Computed values

According to LAK + Landauer transport, the hcp-Ru (21-31) twin boundary (solute: F) (Ru-site substitution, solute areal density 1.07 nm⁻²) (remark: the same calculation in r2SCAN missed its lab check on pure metals' clean boundaries; may not be converged) has a specific resistance added to the clean boundary's of 0.075 fΩ m², a specific resistance of 0.853 fΩ m², a mean electron reflection probability of 56.5 % and a Landauer conductance per area of 0.6617 ×10¹⁵ S/m². At the optB88-vdW//rev-vdW-DF2 level, Si3H8 adsorbed on Si-terminated CoSi2(111) precovered with 3.4 (EtCp) per nm² (lateral cell area: 1.49 nm²) (remark: the same calculation in rev-vdW-DF2 missed its lab check on clean surfaces; the layer has a lower arrangement that the search missed) shows an adsorption energy (negative if bound) of -0.63 eV. At the HSE06 hybrid DFT level, La_Hf–W_Hf in ordered Hf0.5Zr0.5O2 [Pc] (polar orthorhombic phase, Hf and Zr in alternate (001) planes, charge -1, spin 1, about C1 symmetry, nucleus: O with 1 W at 2.07 Å, 1 Hf at 2.14 Å and 1 Zr at 2.15 Å, 2.07 Å from the atom with the most spin) shows an isotropic ¹⁷O hyperfine coupling a of 1.85 MHz, an axial ¹⁷O hyperfine coupling b (A∥ = a + 2b) of 2.05 MHz, a net spin on the atom (in its Voronoi cell) of 0.064 electrons, a net s spin on the atom (in its PAW sphere) of -0.001 electrons and a net p spin on the atom (in its PAW sphere) of 0.011 electrons. At the r2SCAN+rVV10 level, a Si dangling bond (backed by three Si) near the interface of Al2O3 on Si(001) (0.5 Å into the Si from interface 2, the lower (001) face of Si against Al2O3, total charge 0, reaction: Si-F + H2O → Si-OH + HF) (remark: one path at one site in one model; not checked against measurements) shows a forward barrier of 1.34 eV, a reverse barrier of 1.01 eV and a reaction energy (final less initial state) of 0.32 eV. At the RPBE//rev-vdW-DF2 level, the reaction Ir(hfac)* + H* → Ir* + Hhfac* on Ir(100) (Hhfac: hexafluoroacetylacetone (enol), hfac: hexafluoroacetylacetonate) (remark: this method puts whole depositions too far uphill) shows a reaction energy (each species adsorbed separately) of -0.13 eV. According to B2GP-PLYP-D3(BJ)//ωB97X-D3(BJ), the GaH2⁺ + hmds + 2 e⁻ channel of gas-phase electron-impact ionization of GaH2(hmds) (hmds: bis(trimethylsilyl)amido) (remark: not checked against measurements) has a thermochemical threshold energy at 0 K of 11.23 eV. According to r2SCAN-D4/SMD//B3LYP-D4, the aqueous cleavage of the Si-N bond of SiF3-NHSi(NH2)3 (a cluster model of silicon nitride) by HF (3 further explicit waters, etchant at 1 mol/L, associative path) (remark: this method missed its lab check) has a Gibbs energy of the reactant complex relative to the separated reactants (25 °C) of -2.4 kJ/mol, a Gibbs energy of the first transition state relative to the separated reactants (Si-F forms, 25 °C) of 6.0 kJ/mol, a Gibbs energy of the first intermediate relative to the separated reactants (adduct, 25 °C) of -54.2 kJ/mol, a Gibbs energy of the second transition state relative to the separated reactants (Si-O forms, 25 °C) of -23.1 kJ/mol, a Gibbs energy of the second intermediate relative to the separated reactants (adduct, 25 °C) of -32.2 kJ/mol and a Gibbs energy of the third transition state relative to the separated reactants (2 H transfers, 25 °C) of -19.4 kJ/mol. According to r2SCAN-D4//ωB97X-D3(BJ), the gas-phase ligand-exchange reaction GaH2F + AlH3 → GaH3 + AlH2F (remark: not checked against measurements) has a reaction enthalpy at 298 K of -85.9 kJ/mol.